DFT results

rev-vdW-DF2 run on Mo(PF3)6 adsorbed on Si-terminated tetragonal MoSi2(112) precovered with 3.6 I per nm², 1.65 nm² cell finished: longest Mo-P bond length in the adsorbate = 2.37 Å, longest F-P bond length in the adsorbate = 1.58 Å